DFT results

Sc2Zr2SiGe3As4 (Fmm2)
functional: DFT (LDA)
remark: doubtful: it includes the strain energy of another functional's geometry
alloy formation enthalpy from the P4mm parent compounds ScZrGe₂As₂ and ScZrSi₂As₂: 2.889 meV per atom